First-principles data

Q: What does r²SCAN give for cubic LiZnF$_{3}$ (#221)?
A: The average volume per atom is 9.0 A^3/atom.

Task: estimate the HSE06@PBE result for zinc-blende ZnS (F-43m) (at 6 GPa).
Answer: calculated E$_{g}$ (direct) 3.533 eV
When ZnS (zincblende, F-43m) at ambient pressure is measured, the band gap is 3.68 eV (300 K).

Task: estimate the r²SCAN result for WMoO6 (Cmmm).
Answer: calculated E$_{g}$ (direct) 0.550 eV

Task: estimate the HSE03 result for orthorhombic manganese sulfide (#36).
Answer: calculated energy band gap 3.26 eV

Q: What does GGA-PBEsol give for rhombohedral LiLaO$_{2}$ (#166)?
A: The density is 5.268 g/cm^3, the mean distance to the closest neighbouring atom is 2.417 Å, the lattice parameter a is 3.608 Å, the c is 14.91 Å and the ⟨d$_{NN}$⟩ (Li site, 6-fold coordination) is 2.445 Å.

Task: estimate the GLLB-SC result for trigonal CdZn$_{2}$Se$_{3}$ (#156) (+1.5% uniaxial strain along [11-20], other dimensions held).
Answer: hole effective mass m$_{h}$* harmonically averaged over directions 0.347 m_0

Q: What does PET-OMat-S (machine-learned potential) give for tetragonal aluminum antimonate (#82) (at 1.5 GPa)?
A: The average volume per atom is 18.2 A^3/atom.

Task: estimate the rev-vdW-DF2 result for hexagonal ZrSiC$_{2}$ (#186).
Answer: formation energy from the elements -0.02 eV per atom

Q: What does LDA (VWN) give for MoTaSTe3 (P3m1)?
A: The DOS near E$_{F}$ (about ±0.2 eV) is 0.601 states/eV per atom.

Q: What does DFT-LDA give for tetragonal Li$_{2}$TaNbO$_{6}$ (#83) (remark: doubtful: it includes the strain energy of another functional's geometry)?
A: The formation energy from the elements is -2.86 eV per atom.

Task: estimate the GGA-PBE result for rhombohedral ZrV$_{3}$C$_{4}$ (#166).
Answer: DOS near E$_{F}$ (about ±0.2 eV) 0.504 states/eV per atom

Task: estimate the PW91 result for tetragonal Sr$_{2}$Cu$_{3}$O$_{4}$Br$_{2}$ (#139).
Answer: DOS near E$_{F}$ (about ±0.4 eV) 0.324 states/eV per atom and maximum local spin moment 0.000 μB

Task: estimate the PBE+D3(BJ) result for W4SeS7 (R3m) (+1% biaxial strain in the (0001) plane, other dimensions held).
Answer: lowest optical phonon frequency at Γ (imaginary shown as negative) 122.9 cm⁻¹ and mean electronic dielectric constant ε$_{∞}$ 12.03

Q: What does PET-OMat-S (machine-learned potential) give for monoclinic HfTi$_{2}$Ni$_{2}$Si$_{3}$ (#6) (+1% biaxial strain in the (001) plane)?
A: The average volume per atom is 14.8 A^3/atom.

Q: What does GGA-PBEsol give for orthorhombic LiInSn$_{2}$O$_{6}$ (#25)?
A: The average volume per atom is 13.8 A^3/atom.

Q: What does GGA-PBEsol give for cubic Zn$_{4}$Se$_{3}$S (#221)?
A: The DOS near E$_{F}$ (about ±0.2 eV) is 0.273 states/eV per atom.

Q: What does SevenNet-l3i5 (machine-learned potential) give for rhombohedral LuAl$_{3}$O$_{6}$ (#146)?
A: The formation energy from the elements is -3.12 eV per atom.

Task: estimate the optB88-vdW result for hexagonal titanium dioxide (#180) (+2% biaxial strain in the (10-10) plane) (remark: doubtful).
Answer: hole effective mass m$_{h}$* harmonically averaged over directions 1.703 m_0
Experimentally, unstrained TiO2 (anatase, I41/amd) has a hole mass of 0.8 m_e.

Task: estimate the GGA-PBE result for L10 MnPd (remark: doubtful).
Answer: formation energy from the elements -0.28 eV per atom

Task: estimate the HSE result for hexagonal aluminum monoxycarbide (#187).
Answer: calculated E$_{g}$ (direct) 3.022 eV

Q: What does PET-OMAD-S (machine-learned potential) give for monoclinic In$_{3}$AlP$_{2}$As$_{2}$ (#5)?
A: The average volume per atom is 25.3 A^3/atom.

Q: What does r²SCAN give for Hg5S4Te (I-4m2)?
A: The lattice parameter a is 4.314 Å, the c is 29.99 Å, the density is 7.490 g/cm^3, the mean distance to the closest neighbouring atom is 2.607 Å, the shortest S–neighbor distance in the first coordination shell is 2.581 Å and the longest S–neighbour distance in the first coordination sphere is 2.595 Å.

Task: estimate the PET-OMat-S (machine-learned potential) result for monoclinic CoCu (#12) (+1.6% uniaxial strain along [100], other dimensions held).
Answer: strain energy 2.363 meV/atom and uniaxial stress (+ tensile, − compressive) 4.043 GPa

Task: estimate the GGA-PBEsol result for trigonal Mg$_{3}$Zn$_{5}$O$_{8}$ (#156) (+2% biaxial strain in the (11-20) plane, other dimensions held).
Answer: hole effective mass m$_{h}$* harmonically averaged over directions 0.732 m_0, strain energy 7.992 meV/atom and mean in-plane stress (negative in compression) 5.500 GPa